First-principles data

With LAK on r2SCAN geometries, we obtain for an O atom (bonded to 2 In and 1 Ga; 3.47 Å from the defect) at interstitial H (charge +1; as a hydroxyl; nearest metals Ga at 2.4 Å, Zn at 2.5 Å, In at 2.9 Å, Zn at 3.0 Å and Ga at 3.3 Å) in amorphous InGaZnO4 (cooled at 3 K/ps) (remark: such values missed their lab check; a learned potential made the glass) a C_Q (e²qQ/h) of ¹⁷O of 3.57 MHz.

With r2SCAN with semicore states, we obtain for an O atom (bonded to 2 In and 1 Ga at 1.85 to 2.16 Å) in amorphous In-Ga-O with In:Ga = 1:2 (undefected host, quenched structure no. 6) (remark: such values missed their lab check; a learned potential made the glass) a C_Q (e²qQ/h) of ¹⁷O of 5.15 MHz.

Calculations on an O atom (bonded to 2 In and 2 Zn; 2.89 Å from the defect) at an O vacancy holding one H (charge +1; as H on metal; the missing O was bonded to 3 In; nearest metals In at 2.0 Å, In at 2.3 Å, In at 2.3 Å, Zn at 3.0 Å and In at 3.4 Å) in amorphous In-Zn-O with In:Zn = 5:1 with HSE06 on r2SCAN geometries (remark: such values missed their lab check; a learned potential made the glass) yield a C_Q (e²qQ/h) of ¹⁷O of -2.04 MHz.

Calculations on an O atom (bonded to 2 In and 2 Zn; 3.85 Å from the defect) at an O vacancy with one H 3.8 Å away (charge -1; as H on metal; the missing O was bonded to 3 In and 1 Zn; the metals nearest to the vacant site are Zn at 1.8 Å, In at 1.8 Å, In at 2.2 Å, Zn at 2.9 Å and In at 3.2 Å) in amorphous In-Zn oxide (In:Zn = 2:1) with HSE06 on r2SCAN geometries (remark: such values missed their lab check; a learned potential made the glass; it may ionize in a larger cell; metals trap two of the electrons, and in HSE06 such forms are almost never as stable as charge +1) yield a C_Q (e²qQ/h) of ¹⁷O of 2.33 MHz.

Calculations on an O atom (bonded to 1 In and 2 Ga; 2.89 Å from the defect) at an O vacancy (charge 0; the missing O was bonded to 1 In and 2 Ga; nearest metals Ga at 1.4 Å, In at 2.0 Å, Ga at 2.7 Å, Ga at 2.9 Å and Ga at 3.3 Å) in amorphous In-Ga-O with In:Ga = 1:5 with DFT-r2SCAN (remark: such values missed their lab check; a learned potential made the glass) yield a C_Q (e²qQ/h) of ¹⁷O of 4.99 MHz and a quadrupolar asymmetry of 0.70.

With LAK on r2SCAN geometries, we obtain for an O atom (bonded to 2 In and 2 Ga at 1.94 to 2.21 Å) (the higher in coupling of 2 such) in amorphous In-Ga-O with In:Ga = 1:1 (undefected host, quenched structure no. 8) (remark: such values missed their lab check; a learned potential made the glass) a C_Q (e²qQ/h) of ¹⁷O of 2.67 MHz.

Calculations on an O atom (bonded to 3 In and 1 Zn; 3.71 Å from the defect) at interstitial H (charge -1; as a hydroxyl; nearest metals In at 2.6 Å, Ga at 2.6 Å, In at 2.6 Å, In at 2.6 Å and Ga at 2.9 Å) in amorphous phase of In-Ga-Zn-O with 3:2:1 cation stoichiometry with LAK on r2SCAN geometries (remark: such values missed their lab check; a learned potential made the glass; it may ionize in a larger cell; metals trap two of the electrons, and in HSE06 such forms are almost never as stable as charge +1) yield a C_Q (e²qQ/h) of ¹⁷O of -1.11 MHz.

With LAK on r2SCAN geometries, we obtain for an O atom (bonded to 3 Ga; 3.52 Å from the defect) at interstitial H (charge +1; as a hydroxyl; nearest metals Ga at 2.3 Å, Ga at 2.4 Å, Zn at 2.5 Å, Zn at 2.9 Å and Ga at 3.1 Å) in amorphous phase of In-Ga-Zn-O with 1:3:2 cation stoichiometry (remark: such values missed their lab check; a learned potential made the glass; includes a lasting rearrangement of the glass; the sign means little, as η is near 1) a C_Q (e²qQ/h) of ¹⁷O of -3.87 MHz.